DFT results

Ta₂Mo₂Se₅Te₃ (No. 156), I(Te) (site 1 of 3), site fraction 1/9
functional: rVV10
remark: doubtful
net spin moment of the cell: 0.000 μB

HfZr₃S₇Se (No. 156), Sc(Zr) (site 1 of 3), site fraction 1/9
functional: r2SCAN+D3(BJ)
calculated gap between filled and empty levels: 0.000 eV

Nb₂Cr₃Al (No. 166)
functional: HSEsol
density of states within about 0.4 eV of the Fermi level: 0.411 states/eV per atom

AuIn₂ (No. 157), Pt(Au) (site 1 of 2), site fraction 1/9
functional: r2SCAN
substitution energy: -0.9 eV

In₄GaAlN₃As₃ (No. 8)
functional: PBEsol
formation energy: -0.1 eV per atom

CaMgAl₄ (No. 216), neutral V(Al), 48 atoms per supercell
functional: optB88-vdW
density of states within about 0.4 eV of the Fermi level: 0.531 states/eV per atom

Zr3VTe8 (R-3m)
functional: r2SCAN+D3(BJ)
remark: doubtful: the cells may be in different spin or electronic states, so their differences needn't come from the stated change
net magnetic moment: 0.1 μB per atom

TiBi₄ (No. 124), (100) facet, thickness t = 13.9 Å
functional: PBEsol
surface energy: 0.3 J/m²